First-principles data

Compound	Space group	System	Functional	Remark	Result
CaLaAgSi3	Fmmm	-	N12	-	density of states within about 0.4 eV of the Fermi level 0.376 states/eV per atom
CaBiTe2Br	C2/m	-	PBEsol	-	hole mass (harmonic mean over directions) 1.535 m_e
CaZn2Al2(110) surface	P4/nmm	d_slab = 4.1 Å	r2SCAN	-	mean distance to the nearest neighbour 2.634 Å; distance between the film's outermost nuclei 2.616 Å; shortest distance between two atoms 2.519 Å
La2Ag3Zn4In	P-4m2	-	BLYP	-	density of states within about 0.4 eV of the Fermi level 0.712 states/eV per atom
RhZnSn	F-43m	point defect Al_Zn, 1 of 8 replaced	AM05	-	density of states within about 0.4 eV of the Fermi level 0.466 states/eV per atom
MgCo6AsP3	P-6m2	Mn substituting for Co (4-fold site), 1 in 18	rev-vdW-DF2	doubtful: it includes the strain energy of another functional's geometry	substitution energy 0.4 eV
NdTe	-	(001) thin film, approx. thickness 10 Å, Mn instead of the outermost Nd	r2SCAN	doubtful	density of states within about 0.2 eV of the Fermi level 0.632 states/eV per atom
Rh2Al5	P63/mmc	point defect Cd_Al (next to 6 Al and 6 Rh), 1 of 20 replaced	HSE06	-	substitution energy 1.9 eV
Cd5SSe4	I-4	point defect V_Cd⁰ (next to 1 S and 3 Se), calculated in a cell of 30 atoms	r²SCAN+D3(BJ)-ATM	doubtful: the moment doesn't fit the electron count, so bands are partly filled on this k-mesh	net spin moment of the cell 1.744 μB; largest spin moment on one atom 0.263 μB
Rb3Li3ZnCd2S6	F222	-	PBEsol+D3	doubtful: it includes the strain energy of another functional's geometry	energy of formation -1.3 eV per atom
TaNb4Ga3	I4/mcm	-	PET-OMAD-S (machine-learned potential)	-	volume 16 Å³ per atom
HfSn2S2Se4	C2/m	sheet, 2 layers	HSE06+D3	-	ionization potential 6.4 eV